a single W atom adsorbed on the Mo(110) surface at a biaxial tensile strain of 1.5% was studied in transition-state theory on RPBE with r2SCAN+rVV10's prefactor (remark: not checked against measurements), where its hopping rate per path in the easiest direction at 25 °C equals 3.7 s⁻¹, its hopping rate per path in the easiest direction at 100 °C equals 800 s⁻¹, its hopping rate per path in the easiest direction at 250 °C equals 360000 s⁻¹ and its hopping rate per path in the easiest direction at 400 °C equals 1.1e+07 s⁻¹.
Within r²SCAN, Na at the Sn position in ordered inverse spinel Zn2SnO4 [No. 91] (remark: this charge state isn't settled) is found to have a QTAIM charge of the Na atom with the defect in the +2 charge state of 0.87 e, a QTAIM charge of the Na atom with the defect in the 0 charge state of 0.86 e, a QTAIM charge of the Na atom with the defect in the -1 charge state of 0.85 e, a QTAIM charge of the Na atom with the defect in the -2 charge state of 0.85 e and a QTAIM charge of the Na atom with the defect in the -3 charge state of 0.85 e.
A Ga atom (bonded to 4 O; to 5 O without the defect; 2.36 Å from the defect) at an O vacancy (charge +2; the missing O was bonded to 1 In and 2 Ga; nearest metals Ga at 2.4 Å, Ga at 2.6 Å, In at 2.6 Å, In at 3.0 Å and Ga at 3.1 Å) in amorphous indium gallium oxide with an atomic In:Ga ratio of 1:5 was studied in LAK on r2SCAN geometries (remark: such values missed their lab check; a learned potential made the glass; includes a lasting rearrangement of the glass), where its C_Q (e²qQ/h) of ⁷¹Ga equals -12.1 MHz.
Within r2SCAN+rVV10//rev-vdW-DF2, the conversion of adsorbed RuCl4 and adsorbed AlCl3 into adsorbed AlCl4 and adsorbed RuCl3 on Al/Ru-terminated RuAl(110) (remark: the same calculation in rev-vdW-DF2 missed its lab check; close to its periodic image, so may depend on the cell's size; only an estimate, as no saddle converged; the slab's lower magnetic state isn't used; further bonds break past the saddle; the top lies below the separated reactants or products) is found to have an activation energy relative to the separately adsorbed reactants of 0.94 eV.